DFT results

- scandium palladium copper germanide ScPdCuGe2 (space group I-4m2, #119), -2.4% biaxial strain parallel to (001): WC mean density of states in a window of roughly ±0.2 eV centred on EF 0.379 states/eV per atom, elastic strain energy 8.890 meV per atom, average in-plane normal stress (+ tensile, − compressive) -3.606 GPa